First-principles data

PbSnO2 (#99), biaxial ε∥ = +3.6%, (001) plane
functional: LDA
energy relative to the unstrained cell: 20.51 meV/atom
mean in-plane stress, positive in tension: 5.048 GPa

InGaNAs (P3m1), +2.4% uniaxial strain along [0001]
functional: PET-OMAD-S (machine-learned potential)
energy relative to the unstrained cell: 5.074 meV/atom
uniaxial stress, positive in tension: 3.491 GPa

ZrN (#194), biaxial ε∥ = -1.5%, (11-20) plane
functional: PET-MAD-S 1.6 (machine-learned potential)
energy relative to the unstrained cell: 9.559 meV/atom
mean in-plane stress, positive in tension: -8.713 GPa

TiSn2Si3O12 (#3), biaxial ε∥ = +1%, (100) plane
functional: PET-MAD-S 1.6 (machine-learned potential)
energy relative to the unstrained cell: 0.465 meV/atom
mean in-plane stress, positive in tension: 0.500 GPa

K2TiF6 (#164), [11-20]–[1-100] shear strain: +4.5%
functional: GGA-PBEsol
energy relative to the unstrained cell: 1.687 meV/atom
shear stress: 0.812 GPa

MgZnSiO4 (#74), uniaxial strain ε = +2.4% along [010]
functional: r²SCAN
energy relative to the unstrained cell: 4.189 meV/atom
uniaxial stress, positive in tension: 5.882 GPa

4H-SiC, biaxial ε∥ = -2.4%, (0001) plane
functional: non-SCC DFTB (tight binding)
energy relative to the unstrained cell: 23.13 meV/atom
mean in-plane stress, positive in tension: -15.75 GPa

CdHgSe2 (P3m1), -1.5% uniaxial strain along [1-100]
functional: PET-OMat-S (machine-learned potential)
energy relative to the unstrained cell: 0.863 meV/atom
uniaxial stress, positive in tension: -0.597 GPa